Calculated properties

* trigonal ScTlSnBr6 (space group P312, trigonal), uniaxial strain ∥ [1-100]: -1.5%: r²SCAN+rVV10 strain energy per atom 0.143 meV atom⁻¹, uniaxial stress σ (positive in tension) -0.084 GPa
* tetragonal Bi2O2Se (space group I4/mmm, tetragonal), uniaxial strain ∥ [100]: -1%: AM05 strain energy per atom 0.741 meV atom⁻¹, uniaxial stress σ (positive in tension) -1.233 GPa
* half-Heusler NbIrGe (space group F-43m, cubic), uniaxial strain ∥ [111]: -3%: TM (remark: doubtful: the cell isn't fully relaxed) strain energy per atom 9.340 meV atom⁻¹, uniaxial stress σ (positive in tension) -7.901 GPa
* trigonal Hf2CN4 (space group P-3m1, trigonal), +2% strain along [0001], no Poisson relaxation: DFT-PBEsol strain energy per atom 4.702 meV atom⁻¹, uniaxial stress σ (positive in tension) 6.495 GPa
* r-BN, uniaxial strain ∥ [11-20]: +3%: GFN1-xTB (tight binding) strain energy per atom 18.97 meV atom⁻¹, uniaxial stress σ (positive in tension) 21.53 GPa
* AlPS3Se (space group P1), +0.8% biaxial strain in the (001) plane: PET-OMat-S+D3(BJ) (machine-learned potential) strain energy per atom 0.138 meV atom⁻¹, mean in-plane stress (negative in compression) 0.103 GPa
* MgZnO2 (space group R-3m), -0.8% uniaxial strain along [0001]: DFT-PBEsol strain energy per atom 0.646 meV atom⁻¹, uniaxial stress σ (positive in tension) -2.192 GPa
* BeS (space group P42/mnm), +1.5% biaxial strain in the (001) plane: PET-MAD-S 1.6 (machine-learned potential) strain energy per atom 3.648 meV atom⁻¹, mean in-plane stress (negative in compression) 2.563 GPa
* monoclinic YClBr2 (space group C2/m, monoclinic), +2.25% (001) biaxial strain, out-of-plane dimension fixed: rVV10 strain energy per atom 3.653 meV atom⁻¹, mean in-plane stress (negative in compression) 0.814 GPa
* trigonal Bi2STeCl2 (space group P3m1, trigonal), uniaxial strain ∥ [0001]: +1%: rVV10 strain energy per atom 0.197 meV atom⁻¹, uniaxial stress σ (positive in tension) 0.200 GPa
* tetragonal ordered Mg0.5Zn0.5BeS2 (space group P-42m, tetragonal), -1% (001) biaxial strain: SevenNet-0 (machine-learned potential) strain energy per atom 1.173 meV atom⁻¹, mean in-plane stress (negative in compression) -1.054 GPa
* beta-Si3N4, uniaxial strain ∥ [0001]: -1%: DFT-r2SCAN strain energy per atom 1.760 meV atom⁻¹, uniaxial stress σ (positive in tension) -5.447 GPa
* CaSnO3 (space group R-3), +2% biaxial strain in the (0001) plane, other dimensions held: DFT-r2SCAN strain energy per atom 12.22 meV atom⁻¹, mean in-plane stress (negative in compression) 7.017 GPa
* CaPb2SnTe4 (space group P4/mmm), -2.4% biaxial strain in the (001) plane: DFT-r2SCAN strain energy per atom 15.87 meV atom⁻¹, mean in-plane stress (negative in compression) -3.346 GPa
* CdZn2SeTe2 (space group P2), +2.4% uniaxial strain along [010], other dimensions held: DFT (LDA) strain energy per atom 4.374 meV atom⁻¹, uniaxial stress σ (positive in tension) 2.334 GPa
* trigonal SnGeSi (space group P-3m1, trigonal), [11-20], [1-100] shear strain component = +5.4%: GFN1-xTB (tight binding) strain energy per atom 6.776 meV atom⁻¹, shearing stress (τ) 1.518 GPa
* rhombohedral ordered Cd0.4Zn0.6S0.4Se0.6 (space group R3m, rhombohedral), +1% (11-20) biaxial strain: PET-OMAD-S (machine-learned potential) strain energy per atom 1.561 meV atom⁻¹, mean in-plane stress (negative in compression) 1.061 GPa
* orthorhombic B2S3 (space group Cmc2_1, orthorhombic), uniaxial strain ∥ [100]: -0.5%: SevenNet-0 (machine-learned potential) strain energy per atom 0.135 meV atom⁻¹, uniaxial stress σ (positive in tension) -0.532 GPa
* rhombohedral BeZn4S3Te2 (space group R3m, rhombohedral), +2% (10-10) biaxial strain: r²SCAN+D3(BJ)-ATM strain energy per atom 6.518 meV atom⁻¹, mean in-plane stress (negative in compression) 2.363 GPa
* orthorhombic Mg3MoP4 (space group Pmn2_1, orthorhombic), uniaxial strain ∥ [100]: +1%: TM strain energy per atom 0.239 meV atom⁻¹, uniaxial stress σ (positive in tension) 0.337 GPa
* Ba2GaNbO6 (space group Fm-3m), +3% biaxial strain in the (111) plane, other dimensions held: CHGNet 0.3.0 (machine-learned potential) strain energy per atom 23.60 meV atom⁻¹, mean in-plane stress (negative in compression) 8.578 GPa
* orthorhombic Rb2LiBi (space group Cmcm, orthorhombic), +2% (001) biaxial strain: DFT-r2SCAN strain energy per atom 2.358 meV atom⁻¹, mean in-plane stress (negative in compression) 0.440 GPa
* rhombohedral K2BaSnI6 (space group R3, rhombohedral), +1.6% strain along [11-20], no Poisson relaxation: MACE-MPA-0 (machine-learned potential) strain energy per atom 0.819 meV atom⁻¹, uniaxial stress σ (positive in tension) 0.326 GPa
* rhombohedral CaHgCl2 (space group R-3m, rhombohedral), [0001], [11-20] shear strain component = +2.25%: r²SCAN+SOC strain energy per atom 0.106 meV atom⁻¹, shearing stress (τ) 0.046 GPa
* CdS (space group P42/mnm), -3.6% uniaxial strain along [110]: r²SCAN+D4 strain energy per atom 4.122 meV atom⁻¹, uniaxial stress σ (positive in tension) -1.338 GPa
* tetragonal Na3H2At (space group I4/mmm, tetragonal), +2% (001) biaxial strain, out-of-plane dimension fixed: r²SCAN+rVV10 strain energy per atom 3.521 meV atom⁻¹, mean in-plane stress (negative in compression) 1.238 GPa
* trigonal HfSnS2Se2 (space group P-3m1, trigonal), -1.5% (0001) biaxial strain: rev-vdW-DF2 strain energy per atom 4.817 meV atom⁻¹, mean in-plane stress (negative in compression) -2.023 GPa
* zincblende ZnTe, uniaxial strain ∥ [110]: -1.2%: DFT-PBEsol strain energy per atom 1.049 meV atom⁻¹, uniaxial stress σ (positive in tension) -0.807 GPa
* cubic ordered Hf0.5Zr0.5Mn2 (space group F-43m, cubic), uniaxial strain ∥ [110]: -1%: DFT-HSE06 (remark: doubtful) strain energy per atom 1.011 meV atom⁻¹, uniaxial stress σ (positive in tension) -1.818 GPa
* Ca4N2ClI (space group P-6m2), -2% uniaxial strain along [11-20]: DFT-r2SCAN strain energy per atom 3.118 meV atom⁻¹, uniaxial stress σ (positive in tension) -2.433 GPa
* LaAgMo2O8 (space group I-4), -1.5% biaxial strain in the (001) plane: r²SCAN+rVV10 strain energy per atom 3.089 meV atom⁻¹, mean in-plane stress (negative in compression) -2.462 GPa
* Cu3TaS2Te2 (space group Cmm2), -3% uniaxial strain along [010]: DFT-r2SCAN strain energy per atom 4.256 meV atom⁻¹, uniaxial stress σ (positive in tension) -1.936 GPa